DFT results

We ran PBE+D3(BJ) on trigonal Se [P3221] (biaxially strained by -2.4% in the (10-10) plane) (remark: doubtful) and found that its average high-frequency dielectric constant is 20.57. Measurements on unstrained Se (P3121) find an electronic permittivity of 13.3 (along c, 298 K, crystalline). When rock-salt RbF is calculated with GGA-PBE, the average high-frequency dielectric constant is 2.060, the direction-averaged n(0) is 1.435 and the optical anisotropy Δn (ne − no) is 0.000. Experimentally, it has an electronic permittivity of 1.9 (table mostly at 300 K) and a refractive index of 1.398 (at 589 nm).